Simulation summary

r2SCAN + spin-orbit coupling predicts that holes in Cd2Ru(CN)6 (space group P-31m) has a maximum S²σ/τ at 300 K of 8.9 ×10¹⁰ W/(m K² s), a maximum S²σ/τ at 600 K of 17 ×10¹⁰ W/(m K² s) and a maximum S²σ/τ at 900 K of 19 ×10¹⁰ W/(m K² s).
r2SCAN + spin-orbit coupling predicts that p-type conduction in Cs3PdH5 (space group P4/mbm, tetragonal) has a maximum S²σ/τ at 300 K of 3.5 ×10¹⁰ W/(m K² s), a maximum S²σ/τ at 600 K of 9.3 ×10¹⁰ W/(m K² s) and a maximum S²σ/τ at 900 K of 16 ×10¹⁰ W/(m K² s).